Calculated properties

chlorine interstitial defect in a-Ga-Zn-O, Ga/Zn = 1/1 by r2SCAN meta-GGA (remark: a learned potential made the glass; not checked against measurements; a lower hop is often missed; one hop doesn't show how mobile it is) => standard deviation over sites of the lowest single-hop barrier (charge -1, Cl moves to another place) 0.65 eV
hydrogen interstitial defect in a-In-Si-O, In/Si = 5/1 by HSE06 hybrid DFT (remark: a learned potential made the glass; not checked against measurements; in r2SCAN it would probably ionise first at some sites) => standard deviation over sites of the lowest single-hop barrier (charge -1, H moves among the metals) 0.23 eV
F on O's site in amorphous In-Ga oxide (In:Ga = 2:1) by HISS (remark: a learned potential made the glass; not checked against measurements; a lower hop is often missed; one hop doesn't show how mobile it is; the sites that gave a value needn't be typical) => standard deviation over sites of the lowest single-hop barrier (charge +1, F moves to another place) 0.75 eV
interstitial fluorine in amorphous indium gallium zinc oxide (In:Ga:Zn = 4:1:1) by HSE06 hybrid DFT (remark: a learned potential made the glass; not checked against measurements; a lower hop is often missed; one hop doesn't show how mobile it is) => standard deviation over sites of the lowest single-hop barrier (charge -1, F moves to another place) 0.45 eV